WC gives a sheet of Zr3SnS8 (P-3m1, trigonal) (number of layers: 3) (remark: doubtful) a density of states within about 0.2 eV of the Fermi energy of 0.110 states/eV per atom.